First-principles data

Crystal, Symmetry, Method, Remark, Maximum zone-center phonon frequency (no LO-TO splitting) [1/cm]
Pb₆ZnSe₇, I4/mmm, DFT (PBEsol), without LO-TO splitting, 207